First-principles data

With DFT-r2SCAN, we obtain for Mn in P6_3/mmc a density of states within about 0.2 eV of the Fermi level of 1.159 states/eV per atom and a mean Fermi velocity of 3.046 10⁵ m/s. With r²SCAN+SOC, we obtain for AuAgIn4 in P4/mmm a formation energy of -0.2 eV/atom. Calculations on a substitutional In impurity at the Mg site (site 1 of 3) in CaMg5As4 in P-3m1 (1/35 substitution) with DD-RSH-CAM (remark: doubtful) yield a calculated widest gap near the Fermi level of 0.513 eV and a calculated gap between filled and empty levels of 0.513 eV. Calculations on a (11-20) slab of MgSc2Se in R-3m (t_film = 7.2 Å) with DFT-r2SCAN yield a density of states within about 0.2 eV of the Fermi level of 0.789 states/eV per atom. Calculations on a substitutional Pb impurity at the Zr site in Zr6BI12 in R-3 (1/12 substitution) with r²SCAN+SOC (remark: doubtful: the average over energy may be far from the value at the Fermi level itself, and can even change the other way) yield a density of states within about 0.4 eV of the Fermi level of 0.101 states/eV per atom. Calculations on a substitutional Sn impurity at the Al site (site 1 of 3) in RuCu4Al10 in I4/mmm (1/20 substitution) with r²SCAN+SOC yield a density of states within about 0.4 eV of the Fermi level of 0.348 states/eV per atom. Calculations on Ca3MgSO3 in Amm2 with MACE-MPA-0 (machine-learned potential) yield a formation energy of -2.6 eV/atom. Calculations on ZnCd3Hg6S2Te8 in Cm with DFT-HSE06 (remark: doubtful: it includes the strain energy of another functional's geometry) yield an energy of mixing from Cd2Hg3STe4 and Zn2Hg3STe4 in the R3m structure of -11.02 meV/atom. Calculations on a (1 1 1) slab of SrTl3 in Pm-3m (t_film = 8.4 Å) with DFT-PBEsol yield a work function of 3.3 eV. Calculations on LiAgCuTaTe4 in P222 with DFT-HSE06 yield a calculated band gap of 1.7 eV. Calculations on a substitutional Ge impurity at the Sn site in ScPt9Sn2 in P4/mmm (1/4 substitution) with r²SCAN+SOC (remark: doubtful: it includes the strain energy of another functional's geometry) yield a substitution energy of 0.7 eV. Calculations on Ni3PtO8 in P-3m1 with RPA@r²SCAN yield an energy of mixing from NiO2 and PtO2 in the P-3m1 structure of 28.51 meV/atom. With vdW-DF3-opt2, we obtain for a neutral Te-on-Zn antisite defect in BeCdZnTe3 in P3m1 (supercell size: 24 atoms, reference: pure elements) (remark: doubtful: it includes the strain energy of another functional's geometry) a formation energy of 2.7 eV. With HSE06+D3, we obtain for an atomically thin sheet of ordered ReSe0.5Te1.5 in P-1 (2-layer-thick film) an electron affinity of 3.8 eV. Calculations on a neutral Hf-on-Sn antisite defect (site 1 of 3) in HfSn3S4Se4 in P3m1 (supercell size: 36 atoms, reference: pure elements) with r²SCAN+D3(BJ) yield a formation energy of -3.2 eV. With r²SCAN+SOC, we obtain for a neutral Pd-on-As antisite in BaLaPd2As2 in P-3m1 (24-atom cell, from the pure elements) (remark: doubtful: it includes the strain energy of another functional's geometry) a formation energy of 2.3 eV.